MgPd8(100) slab [I4/mmm, no. 139], 8.3 Å thick
functional: EAM (force field)
E_surf: 1.74 J m⁻²

CuAu5Sn4 [I4, no. 79]
functional: r2SCAN+SOC
remark: doubtful: it includes the strain energy of another functional's geometry
ΔH_f: -0.06 eV atom⁻¹

MgRuCoSi(110) slab [F-43m, no. 216], 6.2 Å thick
functional: vdW-DF-cx
work function φ: 4.09 eV

SrCaSi4 [P-3m1], Na substituting for Ca, 1 in 4
functional: PET-OMAD-S (machine-learned potential)
ΔE_sub: 1.29 eV

LaAlNb2O8 [P2]
functional: DFT-r2SCAN
ΔH_f: -3.17 eV atom⁻¹

InGaSSe [Pmn21], (100) surface, 11.7 Å film
functional: DFT-HSE06
E_vac − E_CBM: 4.24 eV

HfMo2O8 [P-3m1], sheet, 2 layers
functional: r2SCAN+rVV10
average nearest-neighbor distance: 1.780 Å
vertical distance between the top and bottom atoms: 12.77 Å
average interlayer spacing: 5.870 Å

Sc3GaCN [P-3m1], Ge substituting for Ga, 1 in 6
functional: DFT-r2SCAN
DOS within ~0.4 eV of E_F: 0.490 states/eV per atom

MnRhNiAl(110) slab [F-43m, no. 216], 8.3 Å thick
functional: PET-OMat-S (machine-learned potential)
E_surf: 1.79 J m⁻²

GeSiC(100) slab [I-4m2, no. 119], 5.0 Å thick
functional: DFT-HSE06
work function φ: 5.12 eV

Sc2Cu3Al [P63/mmc], neutral Al-on-Sc antisite, 36-atom cell, from the pure elements
functional: DFT-r2SCAN
formation enthalpy: 0.26 eV

Cd5Hg3Se2Te6 [Pmm2], P substituting for Te (site 2 of 4), 1 in 12
functional: DFT (LDA)
remark: doubtful: it includes the strain energy of another functional's geometry
ΔE_sub: 1.24 eV